Simulation summary

MgNi2Al in P4/mmm by MACE-MPA-0 (machine-learned potential) → wavenumber of the lowest-lying optical phonon at the Brillouin zone centre (negative if imaginary) 142.7 1/cm
BaCa2I5Br in Cm by PET-MAD-S 1.6 (machine-learned potential) → G_Hill 6.63 GPa, E_VRH 17.70 GPa, highest Γ-point phonon frequency of the simulation cell 196.0 1/cm, alloy formation enthalpy from the P-31m parent compounds BaCa2Br6 and BaCa2I6 0.908 meV/atom, polycrystalline Poisson's ratio ν (Hill average) 0.335, longitudinal wave velocity of the polycrystalline aggregate 2.625 km/s
Ba3P2O8 in R-3m, +6.75% shear deformation between [1-100] and [11-20] by DFT-PBEsol → wavenumber of the lowest-lying optical phonon at the Brillouin zone centre (negative if imaginary) 54.47 1/cm, relative permittivity ε_r (electronic contribution, averaged over directions) 3.381, mean long-wavelength refractive index 1.839 [measured: unstrained Ba3P2O8 (R-3m): refractive index 1.514 (at 589 nm, least principal value)]
InGa4AlNSb5 in Cm by DFT-r2SCAN → formation energy from the elements -0.12 eV/atom
TiSnPtSe6 in P3m1, +3.6% (0001) biaxial strain, out-of-plane dimension fixed by r2SCAN+D3(BJ) → E(ε) − E(0) 29.51 meV/atom, average in-plane stress (tensile positive) 5.235 GPa
MgCd3 in Pm-3m, in the MgIn3 lattice by SCAN → DOS near E_F (about ±0.2 eV) 0.393 states/eV per atom, average Fermi velocity 12.81 10⁵ m/s
SrBe2P2 in P-3m1 by DFT-PBEsol → bulk elastic modulus 80 GPa
RaPbSe2 in R-3m by DFT-r2SCAN (remark: without LO-TO splitting) → ω_max(Γ) 140 1/cm
strontium orthosilicate (Sr2SiO4) in I4/mmm by DFT-HSE06 → formation energy from the elements -2.92 eV/atom [measured: Sr2SiO4 (phase not stated): formation enthalpy -2304.5 kJ/mol, or -3.4121 eV/atom (298 K)]
niobium (Nb) in Fddd, (010) biaxial strain, ε = +0.75% by DFT-PBEsol → DOS near E_F (about ±0.2 eV) 1.108 states/eV per atom, average Fermi velocity 5.569 10⁵ m/s, E(ε) − E(0) 0.999 meV/atom, average in-plane stress (tensile positive) 1.362 GPa
Ba2AsTaO6 in Fm-3m by DFT-r2SCAN → volume per atom 14.3 A^3/atom
TiV2Ga3 in Cmmm, uniaxially strained by -2.4% along [010] by DFT-HSE06 → wavenumber of the lowest-lying optical phonon at the Brillouin zone centre (negative if imaginary) 172.4 1/cm
Rb2Cs2ThO4 in C2/m by DFT-r2SCAN → computed minimum direct energy gap 2.386 eV
Hf2ZrPb3 in Cmmm by OFR2 → volume per atom 23.1 A^3/atom
Mg2ScPd in F-43m by rev-vdW-DF2 → formation energy from the elements -0.35 eV/atom
K3YNb2O8 in P-3m1 by DFT-r2SCAN → hole conductivity effective mass (directional harmonic mean) 3.246 m₀